DFT results

compound, symmetry, functional, DOS at the Fermi level [per eV per atom]
Sr₂Pt₂In intermetallic, C2/c, r2SCAN, 0.35